Simulation summary

MgCu2Ge in Pnma
functional: DFT-r2SCAN
density: 6.17 g/cm^3
ΔE vs. competing phases: 72 meV atom⁻¹
atomization energy per atom: 3.43 eV per atom
electronic density of states at the Fermi level N(E$_{F}$): 0.18 per eV per atom

trigonal Li$_{18}$ZnNi$_{3}$Mn$_{4}$(CO$_{3}$)$_{8}$F$_{18}$ in P3, no. 143
functional: DFT-r2SCAN
remark: the magnetic order is undecided
total magnetic moment per atom: 0.03 Bohr magnetons per atom

trigonal MgSi$_{2}$B$_{2}$ in P$\bar{3}$m1, no. 164
functional: DFT (LDA)
compression modulus: 128 GPa

NaYMg2Cd4Te8 in P-3m1
functional: DFT-r2SCAN
density: 4.95 g/cm^3
ΔE vs. competing phases: 22 meV atom⁻¹
atomization energy per atom: 2.87 eV per atom

Zr5BSb3 in P63/mcm
functional: DFT-PBEsol
total magnetic moment per atom: 0.00 Bohr magnetons per atom

Mg2AsI6Br in C2/m
functional: DFT-HSE06
theoretical E$_{g}$ (direct): 3.22 eV
theoretical energy gap including spin-orbit interaction: 3.04 eV
density: 4.05 g/cm^3
ΔE vs. competing phases: 27 meV atom⁻¹

monoclinic Hg$_{2}$MoO$_{4}$ (mercurous molybdate) in P2/c, no. 13, (012) face
functional: DFT-r2SCAN
specific surface energy: 0.20 J/m^2

tetragonal ZnAl$_{2}$SnN$_{4}$ in I$\bar{4}$, no. 82, temperature: 600, bands: hse06, doping: 21
functional: Boltzmann transport at a constant relaxation time (r²SCAN's bands fitted to HSE06's, with spin-orbit coupling)
p-type PF_max (600 K, τ = 10 fs): 80.2 μW/(cm K²)
doping-optimized p-type power factor along the most favorable axis at 600 K for a 10 fs scattering time: 85.3 μW/(cm K²)
peak σS² along the most favourable axis relative to σS² along the least favourable axis at equal p-type doping (600 K): 1.2

Li3CaSi8 in P-3m1
functional: r²SCAN, from the optical spectrum
plasma frequency of the conduction electrons: 3.74 eV

tetragonal FeZnGa$_{2}$ in P4$_{2}$/mnm, no. 136, double counting: fixed, bands: r2scan, kelvin: 600
functional: r²SCAN+DMFT at 600 K with a fixed double counting, paramagnetic, with an assumed rate for phonons
DMFT-calculated specific electrical resistance at 600 K: 220 μΩ cm

tetragonal AgCu$_{2}$VSe$_{4}$ in P$\bar{4}$2m, no. 111, temperature: 300
functional: DFT-r2SCAN
largest eigenvalue of κ$_{lat}$ (r2SCAN, phonon BTE, T = 300 K): 4.04 W/(m·K)
average LTC at 300 K excluding isotope scattering, from r2SCAN Boltzmann transport calculations: 3.59 W/(m·K)
Γ$_{4ph}$/Γ$_{total}$ of heat-carrying phonons at 300 K (r2SCAN, BTE): 17.4 %
thermal-conductivity-weighted median phonon mean free path at 300 K from r2SCAN BTE calculations: 103.3 nm
κ$_{L}$ along a at 300 K (BTE, r2SCAN): 4.04 W/(m·K)
κ$_{ph}$(300 K) parallel to b from the Peierls–Boltzmann equation at the r²SCAN level: 4.04 W/(m·K)

triclinic AgZnSi$_{3}$AsP$_{4}$ in P1, no. 1
functional: DFT-r2SCAN
total magnetic moment per atom: 0.00 Bohr magnetons per atom

trigonal CsCu$_{3}$O$_{2}$ in P$\bar{3}$m1, no. 164, temperature: 300
functional: r²SCAN+U
maximum directional κ$_{L}$ at 300 K from the r2SCAN+U phonon Boltzmann transport equation: 1.65 W/(m·K)
average lattice thermal conductivity of the isotopically pure crystal at 300 K (BTE, r2SCAN+U): 1.28 W/(m·K)
four-phonon scattering fraction for heat-carrying modes at 300 K from the Boltzmann transport equation with r2SCAN+U: 19.1 %
MFP above which phonons contribute half of κ$_{L}$ at 300 K from the Boltzmann transport equation with r²SCAN+U: 3.2 nm
a-axis lattice thermal conductivity κ$_{lat}$ at 300 K (r2SCAN+U, phonon BTE): 1.65 W/(m·K)
lattice thermal conductivity along the b axis at 300 K (BTE, r2SCAN+U): 1.65 W/(m·K)

orthorhombic Y$_{5}$Ge$_{6}$ in Cmmm, no. 65
functional: r²SCAN, from the optical spectrum
plasma frequency of the conduction electrons: 3.26 eV

GeSi5 in I-4m2
functional: r²SCAN+rVV10
atomic volume: 20.4 Å^3/atom

tetragonal Tl$_{2}$In$_{2}$Ga$_{2}$Te$_{9}$ in P$\bar{4}$, no. 81, temperature: 600, bands: hse06, carriers: electrons, doping: 19
functional: derived from AMSET without the carriers' screening of phonons (r²SCAN's bands fitted to HSE06's, with spin-orbit coupling), and from the phonons' Boltzmann equation (r²SCAN+rVV10)
ZT_max (n-type, T = 600 K, κ$_{ph}$ scaled from 300 K): 1.44